Computed values

Sr2FeSb2O6 in I4/mmm
functional: PBE+U
E_form: -2.02 eV atom⁻¹

In2Ga5As7 in Cm, Cm order with 48% unlike pairs
functional: MS2
remark: doubtful: it includes the strain energy of another functional's geometry
E_form: -0.29 eV atom⁻¹

CsHgSb in No. 194
functional: PBE+D3(BJ)
E_form: -0.44 eV atom⁻¹

LuS4Ta in No. 115
functional: GGA-PBEsol
E_form: -1.15 eV atom⁻¹

CoLiO4Pt in No. 74
functional: PBE+U
E_form: -1.49 eV atom⁻¹

Pb2FeTaO6 (lead iron tantalate) in No. 123
functional: GGA-PBEsol
E_form: -1.79 eV atom⁻¹

Hf3P2S3 in No. 189
functional: MS2
remark: doubtful: it includes the strain energy of another functional's geometry
E_form: -1.18 eV atom⁻¹

HfMo2N3 in No. 12, C2/m order with 33% unlike pairs
functional: r²SCAN
E_form: -0.83 eV atom⁻¹

Mn5Pt2Re in No. 123
functional: DFT-LDA
remark: doubtful: it includes the strain energy of another functional's geometry
E_form: -0.03 eV atom⁻¹

CdAl2SnO6 in P-6m2
functional: r²SCAN
E_form: -1.78 eV atom⁻¹

BaO6SrZr2 in No. 123
functional: GGA-PBE
E_form: -3.30 eV atom⁻¹

BePS4Sc3 in No. 215
functional: PET-OMat-S (machine-learned potential)
E_form: -1.35 eV atom⁻¹

CaInAs in P63/mmc
functional: GGA-PBEsol
E_form: -0.47 eV atom⁻¹

ordered PtGe0.5Si0.5 in No. 123
functional: DFT-LDA
E_form: -0.26 eV atom⁻¹

3C-SiC in F-43m
functional: PBE+D3(BJ)
E_form: -0.29 eV atom⁻¹
expt.: formation enthalpy = -65.3 kJ/mol, or -0.338 eV/atom (β, cubic, 298 K)

BGaNSb in No. 160
functional: PET-MAD-S 1.6 (machine-learned potential)
remark: doubtful: it includes the strain energy of another functional's geometry
E_form: 0.01 eV atom⁻¹

zinc-blende ZnS
functional: GGA-PBEsol
E_form: -0.82 eV atom⁻¹
expt.: formation enthalpy = -203 kJ/mol (zinc blende, 298 K)

Ag8AlCu7 in No. 156
functional: PET-OMat-S (machine-learned potential)
E_form: 0.07 eV atom⁻¹

ordered In1.5Al0.5O3 in No. 155, R3 order with 38% unlike pairs
functional: GGA-PBEsol
E_form: -1.99 eV atom⁻¹

CdNiO4 in No. 38
functional: DFT-LDA
E_form: -0.69 eV atom⁻¹

ordered Mg0.5Hg0.5Te in No. 74
functional: PET-MAD-S 1.6 (machine-learned potential)
E_form: -0.50 eV atom⁻¹

AsNiSe in No. 71
functional: LAK
remark: doubtful: it includes the strain energy of another functional's geometry
E_form: 0.07 eV atom⁻¹

HfO8Ti2Zr in No. 119
functional: GGA-PBEsol
E_form: -3.26 eV atom⁻¹

CGeSiSn in No. 160
functional: rev-vdW-DF2
E_form: 0.42 eV atom⁻¹